Crystal  System  Functional  Remark  Result
non-crystalline Ta2O5 with 4.7 surface OH groups per square nanometer  reaction [C2H3O2]* + MoCl5 → Cl* + [C2H3O2]MoCl4* at a full inhibitor layer of acetic acid (bound by AcOH + OH* → C2H3O2* + H2O; 3.9 per nm²), 1.27 nm² cell, gas at 10 Pa  transition-state theory on optB88-vdW//r²SCAN+rVV10  not checked against measurements; from a constrained structure, not a true saddle; in the adsorbed product the ligand only bridges to the surface; one patch of a glass that a learned potential made; other bonds change too; the product can fall back, so it assumes a further step that takes 1 s; the slab has a lower form; with estimated vibrations  common logarithm of the net per-site reaction rate in s⁻¹ at 250 °C, competition from other reactions ignored 1.0; common logarithm of the net per-site reaction rate in s⁻¹ at 400 °C, competition from other reactions ignored -1.9
pristine (100) surface of TiN  reaction Mo(CO)6 → Mo(CO)5* + CO* at a full inhibitor layer of benzotriazole (bound by benzotriazole → C6H4N3* + ½ H2; 5.0 per nm²), less one molecule per cell,, 1.78 nm² cell, gas at 10 Pa  transition-state theory on rev-vdW-DF2//r²SCAN+rVV10  not checked against measurements; a higher saddle may lie on the way; a structure isn't fully relaxed; with estimated vibrations  common logarithm of the net per-site reaction rate in s⁻¹ at 150 °C, competition from other reactions ignored -44.0; common logarithm of the net per-site reaction rate in s⁻¹ at 250 °C, competition from other reactions ignored -36.0; common logarithm of the net per-site reaction rate in s⁻¹ at 350 °C, competition from other reactions ignored -31.2
bare Cu(111) surface  reaction [C4H11O3Si]* + Ru(tmm)(CO)3 → [C4H11O3Si]Ru(tmm)(CO)2* + CO (Ru(tmm)(CO)3 = tricarbonyl(trimethylenemethane)ruthenium) at a full inhibitor layer of butyltrihydroxysilane (bound by Si(nBu)(OH)3 → SiC4H11O3* + ½ H2; 5.4 per nm²), 1.48 nm² cell, gas at 10 Pa  transition-state theory on r²SCAN+rVV10  not checked against measurements; from a constrained structure, not a true saddle; the final products' energy is unknown; the reference layer relaxed to a lower form; with estimated vibrations  common logarithm of the net per-site reaction rate in s⁻¹ at 150 °C, competition from other reactions ignored -72.1; common logarithm of the net per-site reaction rate in s⁻¹ at 250 °C, competition from other reactions ignored -58.5; common logarithm of the net per-site reaction rate in s⁻¹ at 350 °C, competition from other reactions ignored -49.3
bare Ru(0001) surface  reaction Ru(tmm)(CO)3 → C7H5O3Ru* + H* (by C-H scission; Ru(tmm)(CO)3 = tricarbonyl(trimethylenemethane)ruthenium) at a full inhibitor layer of butyl(dimethylamino)dimethylsilane (bound by SiMe2(nBu)(NMe2) → SiC8H20N* + ½ H2; 1.9 per nm²), 1.57 nm² cell, gas at 10 Pa  transition-state theory on r²SCAN+rVV10  not checked against measurements; a higher saddle may lie on the way; from a constrained structure, not a true saddle; no path to this product was searched; the inhibitors move aside, over an unknown barrier; the rate leaves out the wait in a deeper state, so may be far too fast; the top may be a constrained point on the way into the layer; with estimated vibrations  common logarithm of the net per-site reaction rate in s⁻¹ at 150 °C, competition from other reactions ignored -2.2; common logarithm of the net per-site reaction rate in s⁻¹ at 250 °C, competition from other reactions ignored -2.1; common logarithm of the net per-site reaction rate in s⁻¹ at 350 °C, competition from other reactions ignored -2.0
bare Mo(110)  reaction ZnEt2 → C4H9Zn* + H* (by C-H scission; ZnEt2 = diethylzinc) at a full inhibitor layer of butanethiol (bound by BuSH → C4H9S* + ½ H2; 5.9 per nm²), less one molecule per cell,, 1.54 nm² cell, gas at 10 Pa  transition-state theory on optB88-vdW//r²SCAN+rVV10  not checked against measurements; from a constrained structure, not a true saddle; other bonds change too; the top may be a constrained point on the way into the layer; with estimated vibrations  common logarithm of the net per-site reaction rate in s⁻¹ at 150 °C, competition from other reactions ignored 0.2; common logarithm of the net per-site reaction rate in s⁻¹ at 250 °C, competition from other reactions ignored 0.0; common logarithm of the net per-site reaction rate in s⁻¹ at 350 °C, competition from other reactions ignored -0.1
amorphous RuO2 film on Ru(0001) bearing 3.8 OH/nm² (model of the native oxide on Ru)  reaction HfCp2Cl2 → Hf(C5H5)2Cl* + Cl* (HfCp2Cl2 = dichlorobis(cyclopentadienyl)hafnium), 1.57 nm² cell, gas at 10 Pa  transition-state theory on rev-vdW-DF2//r²SCAN+rVV10  this method missed its lab check on sticking probabilities; includes a rearrangement of the surface; its electronic state is in doubt; no saddle was found; one patch of a glass that a learned potential made; the product can fall back, so it assumes a further step that takes 1 s  common logarithm of the net per-site reaction rate in s⁻¹ at 150 °C, competition from other reactions ignored -0.3; common logarithm of the net per-site reaction rate in s⁻¹ at 250 °C, competition from other reactions ignored -3.1; common logarithm of the net per-site reaction rate in s⁻¹ at 350 °C, competition from other reactions ignored -4.9; common logarithm of the net per-site reaction rate in s⁻¹ at 450 °C, competition from other reactions ignored -6.2
non-crystalline HfO2 with 6.7 surface OH groups per square nanometer  reaction acetone → acetone* (bound by its C and its O), 1.19 nm² cell, gas at 10 Pa  transition-state theory on ωB97M-V//r²SCAN+rVV10  r2SCAN+rVV10 missed its lab check on sticking probabilities; one patch of a glass that a learned potential made; the product can fall back, so it assumes a further step that takes 1 s; with estimated vibrations  common logarithm of the net per-site reaction rate in s⁻¹ at 150 °C, competition from other reactions ignored -8.5; common logarithm of the net per-site reaction rate in s⁻¹ at 250 °C, competition from other reactions ignored -9.7; common logarithm of the net per-site reaction rate in s⁻¹ at 350 °C, competition from other reactions ignored -10.6; common logarithm of the net per-site reaction rate in s⁻¹ at 450 °C, competition from other reactions ignored -11.3
non-crystalline Al2O3 with 7.2 surface OH groups per square nanometer  reaction Ru(acac)3 → Ru(acac)2* + acac* (Ru(acac)3 = tris(acetylacetonato)ruthenium), 2.22 nm² cell, gas at 10 Pa  transition-state theory on r²SCAN+rVV10  this method missed its lab check on sticking probabilities; a lower, reacted state exists; one patch of a glass that a learned potential made; the product can fall back, so it assumes a further step that takes 1 s; the slab has a lower form; with estimated vibrations  common logarithm of the net per-site reaction rate in s⁻¹ at 150 °C, competition from other reactions ignored -11.8; common logarithm of the net per-site reaction rate in s⁻¹ at 250 °C, competition from other reactions ignored -12.7; common logarithm of the net per-site reaction rate in s⁻¹ at 350 °C, competition from other reactions ignored -13.5; common logarithm of the net per-site reaction rate in s⁻¹ at 450 °C, competition from other reactions ignored -14.1
bare W(110) surface  reaction [C4H9S]* + Ta(NMe2)5 → NMe2* + [C4H9S]Ta(NMe2)4 (Ta(NMe2)5 = pentakis(dimethylamido)tantalum) at a full inhibitor layer of butanethiol (bound by BuSH → C4H9S* + ½ H2; 6.1 per nm²), 1.48 nm² cell, gas at 10 Pa  transition-state theory on rev-vdW-DF2//r²SCAN+rVV10  not checked against measurements; a surface atom is drawn up, over an unknown barrier; an inhibitor lifts off the surface, over an unknown barrier; from a constrained structure, not a true saddle; the final products' energy is unknown; with estimated vibrations  common logarithm of the net per-site reaction rate in s⁻¹ at 150 °C, competition from other reactions ignored -124.0; common logarithm of the net per-site reaction rate in s⁻¹ at 250 °C, competition from other reactions ignored -101.5; common logarithm of the net per-site reaction rate in s⁻¹ at 350 °C, competition from other reactions ignored -86.2
non-crystalline SiO2 with 4.1 surface OH groups per square nanometer  reaction O-[C3H9Si]* + Si(NCO)4 → O-Si(NCO)3* + [C3H9Si]NCO at a full inhibitor layer of (dimethylamino)trimethylsilane (bound by SiMe3(NMe2) + H* → SiC3H9* + C2H7N; 2.8 per nm²), 1.45 nm² cell, gas at 10 Pa  transition-state theory on rev-vdW-DF2//r²SCAN+rVV10  not checked against measurements; an unconfirmed saddle; one patch of a glass that a learned potential made; the separated products may be too high; the slab has a lower form; with estimated vibrations  common logarithm of the net per-site reaction rate in s⁻¹ at 150 °C, competition from other reactions ignored -25.9; common logarithm of the net per-site reaction rate in s⁻¹ at 250 °C, competition from other reactions ignored -21.7; common logarithm of the net per-site reaction rate in s⁻¹ at 350 °C, competition from other reactions ignored -18.8
hydroxylated m-ZrO2(-111) surface (4.5 bridging OH/nm²)  reaction O-H* + Ru(EtCp)(dmpd) → O-Ru(EtCp)* + Hdmpd (Ru(EtCp)(dmpd) = (2,4-dimethylpentadienyl)(ethylcyclopentadienyl)ruthenium), 1.33 nm² cell, gas at 10 Pa  transition-state theory on r²SCAN+rVV10  this method missed its lab check on sticking probabilities  common logarithm of the net per-site reaction rate in s⁻¹ at 150 °C, competition from other reactions ignored -5.8; common logarithm of the net per-site reaction rate in s⁻¹ at 250 °C, competition from other reactions ignored -4.8; common logarithm of the net per-site reaction rate in s⁻¹ at 350 °C, competition from other reactions ignored -4.0; common logarithm of the net per-site reaction rate in s⁻¹ at 450 °C, competition from other reactions ignored -3.4
amorphous WO3 with 4.1 OH per nm² (a model of tungsten's native oxide), carrying the product of O-H* + RuCpEt(CO)2 → O-Ru(C5H5)(CO)2* + C2H6  reaction Ru(C5H5)(CO)2* + H2 → RuH(CO)2* + CpH, 1.46 nm² cell, gas at 10 Pa  transition-state theory on HSE06-D3(BJ)//r²SCAN+rVV10  not checked against measurements; a lower path may exist; one patch of a glass that a learned potential made; other bonds change too; the precursor's own reaction is doubtful  common logarithm of the net per-site reaction rate in s⁻¹ at 150 °C, competition from other reactions ignored -16.8; common logarithm of the net per-site reaction rate in s⁻¹ at 250 °C, competition from other reactions ignored -12.6; common logarithm of the net per-site reaction rate in s⁻¹ at 350 °C, competition from other reactions ignored -9.8; common logarithm of the net per-site reaction rate in s⁻¹ at 450 °C, competition from other reactions ignored -7.7
model native oxide of Mo: a-MoO3, 4.1 OH nm⁻²  reaction Hf(MeCp)2Me2 → HfC13H17* + CH3* (Hf(MeCp)2Me2 = dimethylbis(methylcyclopentadienyl)hafnium), 1.46 nm² cell, gas at 10 Pa  transition-state theory on HSE06-D3(BJ)//r²SCAN+rVV10  r2SCAN+rVV10 missed its lab check on sticking probabilities; a higher saddle may lie on the way; a spin crossing wasn't calculated; its electronic state is in doubt; one patch of a glass that a learned potential made; the path was followed in a higher electronic state; the product isn't quite the equation's; with estimated vibrations  common logarithm of the net per-site reaction rate in s⁻¹ at 150 °C, competition from other reactions ignored 2.9; common logarithm of the net per-site reaction rate in s⁻¹ at 250 °C, competition from other reactions ignored 2.0; common logarithm of the net per-site reaction rate in s⁻¹ at 350 °C, competition from other reactions ignored 1.4; common logarithm of the net per-site reaction rate in s⁻¹ at 450 °C, competition from other reactions ignored 1.0
bare WC(0001), W termination  reaction Ru(tmm)(CO)3 → Ru(tmm)(CO)2* + CO* (Ru(tmm)(CO)3 = tricarbonyl(trimethylenemethane)ruthenium) at a full inhibitor layer of aniline (bound by aniline → C6H6N* + ½ H2; 3.4 per nm²), less one molecule per cell,, 0.88 nm² cell, gas at 10 Pa  transition-state theory on rev-vdW-DF2//r²SCAN+rVV10  not checked against measurements; a higher saddle may lie on the way; a spectator ligand has slipped on or left its metal; the layer has a lower form; the product can fall back, so it assumes a further step that takes 1 s; with estimated vibrations  common logarithm of the net per-site reaction rate in s⁻¹ at 150 °C, competition from other reactions ignored 2.5; common logarithm of the net per-site reaction rate in s⁻¹ at 250 °C, competition from other reactions ignored 2.1; common logarithm of the net per-site reaction rate in s⁻¹ at 350 °C, competition from other reactions ignored 0.1
native cobalt oxide, modelled as wurtzite CoO(0001) with 5.7 bridging OH/nm²  reaction [C4H9O3P]H* + Ru(EtCp)2 → [C4H9O3P]Ru(EtCp)* + EtCpH (Ru(EtCp)2 = bis(ethylcyclopentadienyl)ruthenium) at a full inhibitor layer of butylphosphonic acid (bound by BuPO3H2 → PC4H10O3* + H*; 2.8 per nm²), 1.40 nm² cell, gas at 10 Pa  transition-state theory on rev-vdW-DF2//r²SCAN+rVV10  not checked against measurements; an unconfirmed saddle; the product can fall back, so it assumes a further step that takes 1 s; the separated products may be too high; this method nearly closes the oxide's gap; with estimated vibrations  common logarithm of the net per-site reaction rate in s⁻¹ at 150 °C, competition from other reactions ignored -15.4; common logarithm of the net per-site reaction rate in s⁻¹ at 250 °C, competition from other reactions ignored -11.6; common logarithm of the net per-site reaction rate in s⁻¹ at 350 °C, competition from other reactions ignored -9.1
adsorbate-free (111) surface of CoSi2 whose outermost trilayer is Si-Co-Si  reaction RuO4 → RuO3* + O* (with further changes of bonds), 1.10 nm² cell, gas at 10 Pa  transition-state theory on rev-vdW-DF2//r²SCAN+rVV10  this method missed its lab check on sticking probabilities; a higher saddle may lie on the way; a structure isn't fully relaxed; other bonds change too  common logarithm of the net per-site reaction rate in s⁻¹ at 150 °C, competition from other reactions ignored 4.3; common logarithm of the net per-site reaction rate in s⁻¹ at 250 °C, competition from other reactions ignored 4.3; common logarithm of the net per-site reaction rate in s⁻¹ at 350 °C, competition from other reactions ignored 4.2; common logarithm of the net per-site reaction rate in s⁻¹ at 450 °C, competition from other reactions ignored 4.2